[TPSS] tetragonal ScSbS [#129], uniaxial strain ε = +4.5% along [001]: DOS near EF (about ±0.2 eV) = 0.137 states/eV per atom
[HSE06+D3(BJ)] monoclinic NbW2S3Te3 [#8], (100) plane strained biaxially by -1.2%: DOS near EF (about ±0.2 eV) = 0.309 states/eV per atom
[HSE06] Ca2Pd6B [Fm-3m]: DOS near EF (about ±0.2 eV) = 0.155 states/eV per atom
[r²SCAN] NbPt5Zn2 [I4/mmm], -2% biaxial strain in the (001) plane: DOS near EF (about ±0.2 eV) = 0.358 states/eV per atom, ΔE vs. the undeformed cell = 10.26 meV/atom, average in-plane normal stress (+ tensile, − compressive) = -5.885 GPa